DFT results

r2SCAN meta-GGA gives a Ga atom (bonded to 6 O; 2.54 Å from the defect) at interstitial H (charge +1; as a hydroxyl; nearest metals Ga at 2.5 Å, Ga at 2.5 Å, Ga at 2.6 Å, Ga at 2.8 Å and Ga at 2.8 Å) in a-Ga2O3 (remark: not checked against measurements; a learned potential made the glass; without the cell's charged background, about 0.2 eV higher per unit of positive charge; with the core hole its sign may differ) an initial-state Ga 1s binding-energy shift (relative to its element's mean in the defect-free film) of -0.29 eV and an initial-state Ga 1s binding-energy shift (relative to the same atom without the defect) of 0.12 eV.
r2SCAN meta-GGA gives a Ga atom (bonded to 5 O; 3.55 Å from the defect) at an O vacancy holding one H (charge -1; as H on metal; the missing O was bonded to 1 Ga and 2 Zn; nearest metals Zn at 1.3 Å, Zn at 2.0 Å, Ga at 2.7 Å, Ga at 3.2 Å and Ga at 3.4 Å) in a-GaZnO (Ga:Zn = 1:2) (remark: not checked against measurements; a learned potential made the glass; metals trap two of the electrons, and in HSE06 such forms are almost never as stable as charge +1; without the cell's charged background, about 0.2 eV higher per unit of positive charge; with the core hole its sign may differ) an initial-state Ga 1s binding-energy shift (relative to its element's mean in the defect-free film) of -0.16 eV and an initial-state Ga 1s binding-energy shift (relative to the same atom without the defect) of -0.14 eV.